{"compound": "HfSnGe4Si2O16", "space_group": "#8", "method": "MACE-MPA-0 (machine-learned potential)", "energy of mixing from SnGe2SiO8 and HfGe2SiO8 in the Pm structure [meV/atom]": 1.882}